Simulation summary

## lead sulphide (P6<sub>3</sub>mc, #186)
rev-vdW-DF2 results
energy per atom referenced to the Cmcm structure: 28.21 meV per atom

## VNBr (Cmmm, #65), at 6 GPa
DFT-r2SCAN results
magnetization M: 0.23 μB per atom

## HfZrS4 (P2/m), -1% biaxial strain in the (100) plane
SevenNet-0+D3(BJ) (machine-learned potential) results
volume: 21.3 Å³/atom

## NbWO<sub>4</sub> (Pmn2<sub>1</sub>, #31)
DFT-r2SCAN results
distance from oxygen to the furthest atom in its first coordination sphere: 2.076 angstrom

## InAlO<sub>3</sub> (R3m, #160)
DFT (LDA) results
lowest optical-branch frequency at the BZ center (negative for an imaginary mode): 186.4 cm^-1

## AgIn (P4/mmm)
DFT (LDA) results
DOS within ~0.2 eV of E<sub>F</sub>: 0.327 states/eV per atom
average v<sub>F</sub>: 12.55 10⁵ m/s

## Cs<sub>2</sub>AgGaCl<sub>6</sub> (P4/mmm, #123), at 4 GPa
PET-OMat-S (machine-learned potential) results
volume: 25.5 Å³/atom

## RuNiSnSi (Pmn2<sub>1</sub>, #31), under biaxial strain of +2.4% in the (100) plane
DFT-PBE results
remark: doubtful
ΔE vs. the undeformed cell: 6.753 meV per atom

## SrNi<sub>2</sub>PbO<sub>6</sub> (Amm2, #38)
PBE+U results
lattice parameter along the a axis: 3.874 angstrom
lattice parameter b: 7.607 angstrom
cell length c: 8.023 angstrom

## Mg2AuGe (F-43m)
DFT-r2SCAN results
heat of formation: -0.05 eV per atom

## Y<sub>3</sub>AsSe<sub>3</sub> (R3m, #160)
LDA (VWN) results
DOS within ~0.2 eV of E<sub>F</sub>: 0.840 states/eV per atom

## MgCdSn<sub>2</sub>O<sub>4</sub> (P3m1, #156), at the lattice parameters of MgCdZn<sub>2</sub>O<sub>4</sub>
DFT-PBEsol results
DOS within ~0.2 eV of E<sub>F</sub>: 0.140 states/eV per atom

## Ta<sub>2</sub>Si<sub>4</sub>CGe<sub>5</sub> (P3m1, #156)
DFT-r2SCAN results
remark: doubtful: it relaxed to a cell whose proportions differ from the given one's by over 8%
DOS within ~0.4 eV of E<sub>F</sub>: 0.519 states/eV per atom

## GaAl<sub>2</sub>SbAs<sub>2</sub> (I-4m2, #119)
DFT-PBE results
bulk elastic modulus: 58 GPa

## ScY2AlO6 (R3)
DFT-PBEsol results
m<sub>e</sub>*: 1.99 m0

## Al<sub>7</sub>As<sub>2</sub>Sb<sub>5</sub> (R3m, #160)
PET-MAD-S 1.6 (machine-learned potential) results
heat of formation: -0.33 eV per atom

## GaAlNP (Pmm2), -0.5% uniaxial strain along [100]
TPSS results
density of states at the Fermi level: 0.037 states/eV per atom

## Sn<sub>3</sub>HfF<sub>10</sub> (Pmmm, #47)
DFT-PBE results
m<sub>e</sub>*: 0.43 m0

## rutile SnO2 (P42/mnm)
SevenNet-0 (machine-learned potential) results
bulk elastic modulus: 168 GPa
experiment: bulk modulus = 218 GPa (rutile, K' fixed at 7)

## KBiZr<sub>2</sub>O<sub>6</sub> (P4/mmm, #123)
DFT-r2SCAN results
volumetric mass density: 6.210 g cm⁻³
average nearest-neighbour interatomic distance: 2.224 angstrom
lattice parameter along the a axis: 4.125 angstrom
cell length c: 8.275 angstrom
⟨d<sub>NN</sub>⟩ (Zr site, 6-fold coordination): 2.077 angstrom

## L12 Ni<sub>3</sub>Ge
SevenNet-0 (machine-learned potential) results
remark: without LO-TO splitting
maximum zone-center phonon frequency (no LO-TO splitting): 229 cm^-1

## Cd<sub>3</sub>Sn<sub>2</sub>MgSe<sub>6</sub> (P4mm, #99)
rVV10 results
heat of formation: -0.32 eV per atom

## CoCu<sub>3</sub> (P-6m2, #187)
MACE-MPA-0 (machine-learned potential) results
remark: without LO-TO splitting
maximum zone-center phonon frequency (no LO-TO splitting): 237 cm^-1

## ScAl<sub>2</sub>N<sub>3</sub> (P6<sub>3</sub>mc, #186), shear strain of +1.12% between the [1-100] and [11-20] directions
DFT-PBEsol results
average nearest-neighbour interatomic distance: 1.921 angstrom
minimum distance from Sc to its nearest neighbors: 2.001 angstrom
distance from scandium to the furthest atom in its first coordination sphere: 2.143 angstrom

## Sr<sub>2</sub>HfSiO<sub>6</sub> (P4/mmm, #123), at 5 GPa
revPBE results
remark: doubtful
directional harmonic mean hole mass ⟨1/m<sub>h</sub>*⟩⁻¹: 1.287 m0

## fcc metallic silver
SCAN results
bulk elastic modulus: 112 GPa
experiment: bulk modulus = 103 GPa (fcc, polycrystal)

## HfCoSi (F-43m, #216)
DFT-PBE results
remark: without LO-TO splitting
maximum zone-center phonon frequency (no LO-TO splitting): 255 cm^-1

## BO<sub>2</sub>N, atomically thin sheet, ε<sub>yy</sub> = +1%, other strain components zero, y in-plane and ⊥ shortest lattice vector
rev-vdW-DF2 results
remark: doubtful
electron affinity: 7.39 eV

## B2 MgSc (Pm-3m, #221), relaxed from the CsCl structure type
DFT-PBEsol results
DOS within ~0.4 eV of E<sub>F</sub>: 1.107 states/eV per atom
total energy with respect to the CuPt structure type: -56.77 meV per atom

## BaCd<sub>2</sub>P<sub>2</sub> (P-3m1, #164)
CHGNet 0.3.0 (machine-learned potential) results
volume: 26.4 Å³/atom

## IrPdGe (P4/nmm)
DFT (LDA) results
DOS within ~0.2 eV of E<sub>F</sub>: 0.706 states/eV per atom

## WMoTe<sub>4</sub> (P3m1, #156)
rev-vdW-DF2 results
energy difference ΔE with respect to the P-3m1 ordered configuration: -0.002 meV per atom